{"compound": "YIrFeB2", "space_group": "I-4m2", "method": "PBEsol+DMFT", "largest lasting moment of a d shell in the paramagnet [μB]": 0.226, "largest instantaneous moment of a d shell [μB]": 1.710, "mass enhancement of the quasiparticles": 1.248}
{"compound": "trigonal Pb5Se4Te", "space_group": "P-3m1", "method": "GW (G0W0 from r2SCAN)", "computed smallest direct gap [eV]": 1.224}